DFT results

r²SCAN+rVV10 run on hydroxylated α-Al2O3(0001), with 5.1 terminal OH and 5.1 bridging OH per nm², etch step *Al + *OH + HI(g) → *Al-I + H2O(g) (HI turning OH into H2O), 1.37 nm² cell finished: r(Al–I) (newly formed bond, product) = 2.50 angstrom